Calculated properties

Ba3O8Pb5 [I4mm, no. 107] | HSE06+D3 (remark: doubtful: the cell and its end members may not have kept one structure) | energy of mixing from PbO and BaO in the P4/nmm structure -3.165 meV/atom